Ba₂ScWO₆ [R-3m, no. 166]
functional: r²SCAN+U and HSE06
static εr: 30.0

LaAgSeS [R-3m, no. 166]
functional: r²SCAN and r²SCAN+rVV10
static εr: 17.1

SrCa2SbN [P4/mmm]
functional: r2SCAN
static εr: 27.4

In2VO5 [Pna21]
functional: PBEsol+U
static εr: 20.6

PbSO3 [Pnma]
functional: r2SCAN
static εr: 27.2
measured: PbSO3 (phase not stated): static permittivity = 17.9

ZnV₂O₂F₈ [P-1, no. 2]
functional: r²SCAN and r²SCAN+rVV10
static εr: 5.7

BaTa₂F₁₂ [P1, no. 1]
functional: r2SCAN
static εr: 6.1

FeSb₂F₈ [P-1, no. 2]
functional: r²SCAN+U+rVV10 and HSE06
static εr: 11.5